According to vdW-DF-cx, Ge₂Te₃ [P3̄1m, no. 162] has a formation energy of -0.03 eV per atom.
In experiments on V2O5 (Pmmn), the density is 3.357 g/cm³ (rhombic, 291 K). At the r2SCAN+U level, alpha-V2O5 [Pmmn] shows a density ρ of 3.38 g/cc and an energy relative to competing phases of 11 meV per atom.
At the r2SCAN+rVV10 level, InSbTe₃ [R3m, no. 160] shows an average volume per atom of 32.3 A^3/atom.
According to r2SCAN, a (101̄) slab of Y₂ZrN₃ [C2/m, no. 12] has a surface formation energy of 1.28 J m-2.